## TiSi(210) slab with one Cu atom substituted at the Ti site 0.4 Å below its Si/Ti-terminated surface, axes labelled so that b < c < a
rev-vdW-DF2 results
remark: this method missed its lab check on pure metals
substitution energy (Cu taken from solid Cu, Ti returned to solid Ti): 1.33 eV
segregation energy (from the like site 5.1 Å deep, negative if this site is favored): -1.53 eV